Relaxed structures from a DFT study of interstitial F at the As core of the 30° Shockley partial in GaAs (F-43m)

They can include metastable forms and reference structures, such as a clean host or a free molecule. Learned potentials proposed many of the starting structures, and made any amorphous part.

The defect in the dipole's cell (As288FGa288, charge -1), relaxed in r2SCAN:
577
Lattice="21.4436 -19.6645 0.9696 20.3312 19.6645 -0.8532 0 0 16.0337" pbc="T T T"
As 12.493 9.403 -0.366
Ga 28.724 10.23 -0.281
As 17.189 6.123 -0.191
As 24.151 6.122 -0.153
Ga 19.509 6.936 -0.155
Ga 26.457 6.938 -0.204
As 19.486 9.39 -0.164
As 26.427 9.389 -0.205
Ga 14.827 10.213 -0.237
Ga 21.803 10.205 -0.156
As 14.854 12.674 -0.207
Ga 24.216 3.67 -0.1
As 21.804 12.66 -0.118
Ga 17.186 13.487 -0.131
Ga 24.114 13.478 -0.143
As 24.135 15.931 -0.063
Ga 15.122 0.37 0.026
As 17.25 15.943 -0.043
Ga 19.582 16.777 -0.013
Ga 26.861 -2.857 0.233
Ga 12.982 -2.866 0.279
As 31.643 -3.584 0.393
Ga 10.731 -6.291 0.479
Ga 31.623 -6.067 0.492
As 10.762 -3.889 0.494
As 8.393 -7.004 0.604
Ga 6.099 -2.896 0.736
Ga 34 -2.806 0.862
As 6.112 -0.426 0.906
Ga 3.883 0.441 0.992
As 41.22 -0.424 1.108
Ga 38.932 0.411 1.165
As 4.214 2.885 1.211
As 34.163 -0.364 1.282
Ga 6.582 3.68 1.269
As 6.636 6.14 1.37
Ga 34.489 3.75 1.507
As 34.527 6.191 1.538
Ga 8.983 6.927 1.549
Ga 11.328 10.251 1.612
As 11.417 2.787 1.661
As 32.189 2.997 1.676
As 13.684 6.122 1.711
Ga 29.908 6.999 1.675
As 29.892 9.437 1.699
As 9.561 -0.634 1.85
Ga 13.728 3.661 1.777
Ga 27.679 3.68 1.849
As 27.622 6.136 1.792
Ga 16.011 6.938 1.798
As 15.998 9.397 1.781
As 22.96 9.387 1.844
Ga 18.323 10.21 1.837
Ga 25.27 10.201 1.808
As 25.262 12.651 1.842
As 18.426 2.852 1.899
As 25.382 2.856 1.907
Ga 20.738 3.666 1.914
As 20.676 6.12 1.858
Ga 22.989 6.934 1.852
As 18.338 12.667 1.876
Ga 20.658 13.486 1.898
As 23.222 -0.421 2.042
As 30.043 -0.407 1.953
Ga 11.783 0.354 1.988
Ga 25.52 0.403 2.005
As 20.707 15.941 1.984
Ga 23.023 16.774 1.969
As 16.254 -0.42 2.081
Ga 18.553 0.401 2.051
As 18.729 -16.789 2.211
Ga 21.042 -15.958 2.179
As 21.044 -3.687 2.184
Ga 16.4 -2.868 2.209
Ga 23.355 -2.871 2.187
As 21.107 -13.503 2.253
Ga 16.499 -12.668 2.313
Ga 23.429 -12.686 2.262
As 16.503 -10.219 2.334
As 23.451 -10.229 2.288
Ga 18.812 -9.405 2.289
Ga 25.776 -9.416 2.331
As 18.791 -6.953 2.27
As 25.769 -6.958 2.303
Ga 14.155 -6.151 2.347
Ga 21.102 -6.139 2.253
As 14.11 -3.703 2.29
As 28.052 -3.678 2.281
Ga 30.373 -2.82 2.318
Ga 28.094 -6.135 2.374
Ga 9.56 -3.022 2.436
Ga 32.17 0.657 2.377
As 30.448 -10.259 2.479
Ga 11.878 -9.438 2.471
As 11.863 -6.999 2.501
As 32.793 -6.935 2.532
Ga 7.233 -6.2 2.625
As 7.248 -3.761 2.684
Ga 35.135 -6.151 2.756
As 35.19 -3.692 2.844
Ga 7.48 0.403 2.792
Ga 37.546 -2.89 2.941
As 2.815 -0.426 2.998
Ga 0.538 0.42 3.05
As 37.789 -0.436 3.152
Ga 35.507 0.368 3.248
As 7.789 2.824 3.268
As 35.615 2.857 3.463
Ga 10.171 3.572 3.592
As 10.162 6.063 3.584
Ga 33.38 6.992 3.564
As 12.493 9.402 3.644
Ga 31.083 3.849 3.691
As 31.05 6.264 3.682
Ga 12.49 6.924 3.69
Ga 28.738 10.227 3.724
As 14.921 2.847 3.829
As 28.841 2.863 3.841
As 17.187 6.121 3.819
Ga 26.464 6.949 3.801
As 19.488 9.391 3.843
As 26.433 9.399 3.801
Ga 14.825 10.217 3.773
As 14.846 12.681 3.805
As 21.915 2.852 3.927
Ga 17.245 3.665 3.884
Ga 24.217 3.67 3.905
As 24.158 6.124 3.853
Ga 19.508 6.935 3.855
Ga 21.806 10.209 3.852
As 21.816 12.666 3.889
Ga 17.178 13.487 3.883
Ga 24.131 13.487 3.865
As 24.18 15.945 3.941
As 19.761 -0.419 4.045
Ga 22.055 0.401 4.032
Ga 28.914 0.382 3.977
As 17.233 15.943 3.978
Ga 19.561 16.774 4.003
As 12.733 -0.438 4.148
As 26.63 -0.421 4.053
Ga 15.053 0.398 4.067
As 22.181 -16.783 4.179
Ga 17.578 -15.964 4.234
Ga 24.512 -15.954 4.191
As 17.577 -3.691 4.207
As 24.532 -3.692 4.215
Ga 19.877 -2.87 4.177
Ga 26.849 -2.865 4.249
As 17.64 -13.505 4.3
As 24.584 -13.498 4.271
Ga 19.951 -12.684 4.265
Ga 26.919 -12.688 4.333
As 19.967 -10.228 4.291
As 26.951 -10.225 4.35
Ga 22.283 -9.412 4.288
As 15.328 -6.964 4.335
As 22.267 -6.957 4.267
Ga 17.631 -6.141 4.275
Ga 24.587 -6.146 4.291
Ga 12.945 -2.883 4.288
As 13.051 -10.239 4.442
Ga 15.35 -9.41 4.35
As 29.298 -6.933 4.405
As 31.659 -3.583 4.398
Ga 29.286 -9.408 4.456
Ga 10.678 -6.145 4.498
Ga 31.629 -6.067 4.497
As 10.645 -3.674 4.519
As 8.386 -6.992 4.613
Ga 6.17 -2.903 4.737
Ga 34.039 -2.845 4.855
As 6.397 -0.439 4.854
Ga 32.255 0.652 4.861
Ga 4.081 0.414 4.958
As 41.147 -0.426 5.144
Ga 38.862 0.414 5.211
As 4.248 2.873 5.209
As 34.377 -0.431 5.277
Ga 6.601 3.672 5.27
As 6.647 6.136 5.368
Ga 34.51 3.755 5.487
As 34.535 6.195 5.548
As 32.227 2.977 5.64
Ga 8.99 6.923 5.551
Ga 11.328 10.254 5.62
As 11.383 2.781 5.7
As 13.675 6.109 5.726
Ga 29.903 7.009 5.713
As 29.891 9.444 5.72
Ga 13.721 3.642 5.801
Ga 27.67 3.685 5.827
As 27.617 6.141 5.8
Ga 16.006 6.932 5.807
As 15.997 9.392 5.787
Ga 18.324 10.206 5.844
Ga 25.271 10.2 5.818
As 30.243 -0.35 5.947
As 18.438 2.855 5.906
As 25.375 2.856 5.916
Ga 20.747 3.669 5.921
As 20.681 6.122 5.865
Ga 22.993 6.935 5.857
As 22.961 9.387 5.852
As 25.26 12.649 5.857
As 18.343 12.663 5.88
Ga 20.664 13.486 5.902
As 16.309 -0.423 6.04
Ga 18.597 0.405 6.027
Ga 25.483 0.403 6.041
As 20.719 15.942 5.982
Ga 23.037 16.781 5.964
As 23.195 -0.423 6.064
As 18.714 -16.787 6.225
Ga 21.031 -15.956 6.193
As 21.041 -3.688 6.197
Ga 16.412 -2.874 6.201
Ga 23.351 -2.873 6.198
Ga 11.625 0.371 6.227
As 21.102 -13.5 6.263
Ga 16.505 -12.665 6.32
Ga 23.423 -12.678 6.274
As 16.505 -10.217 6.347
As 23.451 -10.221 6.297
Ga 18.813 -9.405 6.301
Ga 25.778 -9.407 6.341
As 18.789 -6.953 6.283
As 25.776 -6.948 6.311
Ga 14.165 -6.161 6.342
Ga 21.1 -6.14 6.265
As 14.123 -3.712 6.276
As 28.075 -3.658 6.285
Ga 30.401 -2.783 6.317
Ga 11.879 -9.442 6.448
As 11.869 -7.004 6.447
Ga 28.104 -6.119 6.38
As 30.451 -10.262 6.485
As 32.789 -6.933 6.543
Ga 7.232 -6.208 6.644
Ga 9.53 -3.008 6.638
As 7.228 -3.77 6.73
Ga 35.129 -6.148 6.776
As 35.174 -3.689 6.88
As 2.872 -0.417 6.937
Ga 37.525 -2.878 6.962
Ga 0.584 0.419 7.005
Ga 7.353 0.422 6.979
As 37.702 -0.418 7.209
As 9.527 -0.617 7.258
Ga 35.408 0.445 7.338
As 7.761 2.848 7.297
As 35.599 2.903 7.484
Ga 10.157 3.592 7.63
As 10.156 6.077 7.598
Ga 33.372 6.998 7.572
Ga 31.085 3.732 7.677
As 31.07 6.184 7.681
Ga 12.488 6.93 7.701
As 12.494 9.406 7.651
Ga 28.726 10.231 7.736
As 14.949 2.85 7.84
As 28.813 2.887 7.839
As 17.196 6.132 7.827
Ga 26.458 6.94 7.813
As 26.429 9.391 7.812
Ga 14.829 10.214 7.78
As 14.855 12.675 7.81
Ga 28.999 0.442 7.911
As 21.915 2.852 7.939
Ga 17.26 3.679 7.89
Ga 24.218 3.672 7.916
As 24.152 6.124 7.864
Ga 19.516 6.941 7.862
As 19.49 9.395 7.852
Ga 21.807 10.209 7.861
As 21.809 12.664 7.899
Ga 17.187 13.487 7.886
Ga 24.12 13.483 7.875
As 26.699 -0.408 8.029
Ga 15.22 0.409 8.048
As 17.251 15.943 7.974
As 24.145 15.936 7.953
Ga 19.583 16.777 8.004
As 12.976 -0.458 8.109
As 19.737 -0.417 8.065
Ga 22.033 0.399 8.052
As 22.193 -16.784 8.177
Ga 24.524 -15.958 8.189
As 17.566 -3.687 8.22
As 24.542 -3.684 8.221
Ga 19.868 -2.868 8.187
Ga 26.861 -2.857 8.249
Ga 17.578 -15.958 8.25
As 17.639 -13.501 8.312
As 24.589 -13.501 8.27
Ga 19.95 -12.682 8.277
Ga 26.925 -12.696 8.336
As 19.97 -10.226 8.3
Ga 22.286 -9.408 8.299
As 15.316 -6.961 8.349
As 22.273 -6.954 8.275
Ga 17.622 -6.139 8.285
Ga 24.593 -6.139 8.298
Ga 12.992 -2.916 8.295
As 26.952 -10.23 8.355
Ga 15.34 -9.41 8.36
As 29.294 -6.934 8.413
As 31.643 -3.584 8.409
As 13.03 -10.217 8.454
Ga 29.284 -9.408 8.46
Ga 10.736 -6.295 8.497
Ga 31.623 -6.066 8.508
As 10.76 -3.889 8.512
As 8.397 -7.002 8.623
Ga 6.11 -2.886 8.755
Ga 33.999 -2.806 8.878
As 6.168 -0.419 8.931
Ga 3.925 0.436 9.001
As 41.22 -0.424 9.125
Ga 38.932 0.412 9.182
As 4.224 2.884 9.226
As 34.161 -0.364 9.299
Ga 6.59 3.681 9.297
As 6.639 6.143 9.385
Ga 34.488 3.75 9.525
As 34.527 6.191 9.556
Ga 8.983 6.938 9.562
Ga 11.329 10.255 9.629
As 11.431 2.801 9.695
As 32.189 2.997 9.693
As 13.691 6.13 9.731
Ga 29.909 7.002 9.692
As 29.893 9.441 9.717
As 9.618 -0.604 9.783
Ga 13.742 3.67 9.805
As 27.623 6.138 9.809
Ga 16.017 6.945 9.816
As 16.002 9.402 9.798
Ga 25.275 10.209 9.825
As 18.437 2.858 9.919
As 25.382 2.857 9.924
Ga 20.746 3.672 9.931
Ga 27.679 3.681 9.866
As 20.682 6.125 9.875
Ga 22.994 6.939 9.869
As 22.965 9.392 9.861
Ga 18.326 10.214 9.854
As 18.341 12.67 9.893
As 25.27 12.659 9.86
Ga 20.661 13.489 9.914
As 30.042 -0.406 9.97
Ga 25.52 0.404 10.022
As 20.711 15.944 10
Ga 23.029 16.777 9.985
As 16.305 -0.416 10.101
As 23.221 -0.419 10.059
Ga 11.814 0.38 10.071
Ga 18.592 0.407 10.066
As 18.729 -16.788 10.228
Ga 21.042 -15.958 10.197
As 21.045 -3.685 10.201
Ga 16.412 -2.868 10.224
Ga 23.356 -2.87 10.203
As 21.107 -13.503 10.27
Ga 16.499 -12.668 10.331
Ga 23.429 -12.685 10.28
As 23.451 -10.228 10.305
Ga 18.813 -9.405 10.307
Ga 25.776 -9.414 10.348
As 18.791 -6.953 10.287
As 25.768 -6.957 10.32
Ga 21.102 -6.137 10.27
As 14.121 -3.706 10.315
As 28.052 -3.677 10.298
Ga 30.372 -2.82 10.335
As 16.504 -10.219 10.352
Ga 14.16 -6.154 10.364
Ga 28.093 -6.134 10.391
Ga 32.168 0.657 10.394
As 30.448 -10.251 10.492
Ga 11.877 -9.428 10.491
As 11.863 -6.987 10.526
As 32.794 -6.932 10.549
Ga 9.572 -2.98 10.452
Ga 7.242 -6.187 10.644
As 7.263 -3.745 10.701
Ga 35.135 -6.149 10.772
Ga 7.568 0.412 10.834
As 35.19 -3.691 10.86
Ga 37.546 -2.889 10.957
As 2.832 -0.423 11.004
Ga 0.55 0.42 11.059
As 37.788 -0.436 11.168
Ga 35.506 0.368 11.264
As 7.807 2.837 11.285
As 35.616 2.857 11.479
Ga 10.176 3.603 11.62
As 10.162 6.087 11.59
Ga 33.379 6.995 11.581
Ga 31.083 3.85 11.708
As 31.051 6.265 11.699
Ga 12.492 6.932 11.707
As 12.496 9.408 11.661
Ga 28.741 10.237 11.742
As 17.193 6.129 11.837
Ga 26.466 6.954 11.818
As 26.436 9.405 11.819
Ga 14.827 10.221 11.79
As 14.848 12.684 11.822
As 14.937 2.855 11.85
As 21.918 2.854 11.946
As 28.841 2.863 11.858
Ga 17.254 3.675 11.903
Ga 24.219 3.673 11.923
As 24.161 6.127 11.871
Ga 19.513 6.941 11.872
As 19.492 9.396 11.86
Ga 21.809 10.213 11.869
As 21.819 12.669 11.906
Ga 17.18 13.489 11.9
Ga 24.133 13.492 11.881
Ga 28.913 0.382 11.995
As 17.234 15.945 11.994
As 24.184 15.949 11.957
Ga 19.563 16.775 12.018
As 19.769 -0.416 12.073
As 26.628 -0.421 12.071
Ga 15.113 0.409 12.081
Ga 22.061 0.403 12.054
As 22.185 -16.783 12.194
Ga 24.517 -15.956 12.206
As 17.58 -3.69 12.227
As 24.532 -3.691 12.232
Ga 19.879 -2.868 12.195
As 12.832 -0.423 12.153
Ga 17.578 -15.963 12.25
As 17.64 -13.504 12.317
As 24.587 -13.499 12.287
Ga 19.951 -12.683 12.282
Ga 26.921 -12.688 12.349
As 19.967 -10.227 12.308
Ga 22.283 -9.411 12.305
As 22.267 -6.956 12.285
Ga 17.632 -6.14 12.292
Ga 24.587 -6.145 12.309
Ga 12.954 -2.864 12.308
Ga 26.848 -2.865 12.266
As 26.952 -10.224 12.366
Ga 15.351 -9.407 12.368
As 15.329 -6.962 12.356
As 29.299 -6.932 12.421
As 31.659 -3.582 12.414
As 13.051 -10.236 12.46
Ga 29.286 -9.406 12.472
Ga 10.678 -6.102 12.52
Ga 31.629 -6.065 12.514
As 10.641 -3.623 12.549
As 8.394 -6.98 12.631
F 9.838 0.046 12.706
Ga 6.174 -2.893 12.753
Ga 34.04 -2.844 12.871
As 6.407 -0.434 12.862
Ga 32.255 0.652 12.878
Ga 4.094 0.411 12.968
As 41.152 -0.424 13.153
Ga 38.865 0.415 13.224
As 4.25 2.872 13.224
As 34.377 -0.43 13.294
Ga 6.603 3.67 13.285
As 6.649 6.135 13.383
Ga 34.51 3.755 13.504
As 34.535 6.195 13.563
Ga 8.991 6.928 13.565
Ga 11.328 10.256 13.637
As 11.371 2.829 13.696
As 32.227 2.977 13.656
As 13.675 6.106 13.74
Ga 29.903 7.011 13.729
As 29.891 9.447 13.736
Ga 13.718 3.635 13.822
Ga 27.67 3.686 13.845
As 27.618 6.142 13.817
Ga 16.003 6.932 13.824
As 15.997 9.393 13.804
Ga 25.27 10.2 13.835
Ga 11.284 0.382 13.924
As 18.438 2.855 13.925
As 25.375 2.857 13.934
Ga 20.746 3.67 13.939
As 20.681 6.123 13.882
Ga 22.992 6.935 13.874
As 22.96 9.387 13.869
Ga 18.323 10.207 13.861
As 25.258 12.648 13.874
As 18.343 12.664 13.897
Ga 20.663 13.487 13.918
As 30.242 -0.35 13.964
As 20.718 15.943 13.998
Ga 23.035 16.782 13.978
As 16.312 -0.419 14.077
As 23.194 -0.422 14.087
Ga 18.595 0.405 14.056
Ga 25.482 0.403 14.061
As 18.715 -16.787 14.241
Ga 21.033 -15.957 14.208
As 21.04 -3.687 14.216
Ga 16.406 -2.87 14.217
Ga 23.35 -2.873 14.216
As 21.103 -13.5 14.279
Ga 16.505 -12.664 14.337
Ga 23.424 -12.678 14.289
As 23.452 -10.222 14.313
Ga 18.813 -9.403 14.318
As 18.788 -6.952 14.302
As 25.777 -6.948 14.328
Ga 21.099 -6.139 14.283
As 14.117 -3.705 14.301
As 28.075 -3.658 14.302
Ga 30.401 -2.783 14.334
As 16.505 -10.216 14.365
Ga 25.779 -9.408 14.358
Ga 14.163 -6.15 14.361
Ga 28.105 -6.12 14.398
As 30.451 -10.258 14.502
Ga 11.877 -9.433 14.462
As 11.867 -6.993 14.461
As 32.79 -6.932 14.56
Ga 7.228 -6.206 14.66
As 7.222 -3.771 14.747
Ga 9.51 -2.966 14.685
Ga 35.13 -6.147 14.793
As 35.175 -3.688 14.896
As 2.867 -0.415 14.946
Ga 37.526 -2.878 14.978
Ga 0.58 0.419 15.018
Ga 7.324 0.406 15.002
As 37.704 -0.418 15.223
As 7.748 2.836 15.311
As 9.461 -0.607 15.404
Ga 35.41 0.445 15.353
As 35.599 2.903 15.5
Ga 10.14 3.592 15.635
As 10.15 6.078 15.614
Ga 33.372 6.998 15.586
Ga 31.085 3.732 15.693
As 31.07 6.184 15.697
Ga 12.485 6.926 15.714
Ga 29 0.442 15.928
As 14.936 2.829 15.855
As 28.813 2.887 15.856
Ga 17.244 3.668 15.905
As 12.858 -0.445 15.991
As 26.701 -0.409 16.047
As 21.912 2.85 15.957
As 19.729 -0.417 16.093
Ga 22.026 0.398 16.075
As 22.192 -16.784 16.193
Ga 24.523 -15.957 16.202
As 17.56 -3.684 16.238
As 24.542 -3.685 16.238
Ga 19.863 -2.868 16.206
Ga 17.579 -15.958 16.266
As 17.639 -13.501 16.328
As 24.589 -13.501 16.286
Ga 19.951 -12.682 16.293
As 19.97 -10.226 16.317
Ga 22.287 -9.409 16.315
As 22.273 -6.954 16.292
Ga 17.619 -6.136 16.303
Ga 24.593 -6.14 16.315
Ga 26.926 -12.698 16.35
As 26.953 -10.232 16.373
Ga 15.339 -9.408 16.377
As 15.314 -6.958 16.366
As 29.295 -6.936 16.431
As 13.029 -10.218 16.466
Ga 29.285 -9.411 16.479
